DFT results

Crystal  Space group  Theory  Remark  Result
orthorhombic zinc silicon nitride  Pna2_1  PBEsol  doubtful  harmonic mean of the directional hole effective masses 1.198 m0
orthorhombic Zr3Cr3Si5Sn  Immm  PBE  -  unit-cell edge length a 5.264 Å; unit cell dimension b 8.171 Å; c lattice constant 17.49 Å
orthorhombic MgS3  Pmm2  r²SCAN  -  calculated band gap 0.0 eV
C15 ZrZn2  Fd-3m  PBEsol  -  electronic density of states near the Fermi level (within about 0.2 eV) 1.277 states/eV per atom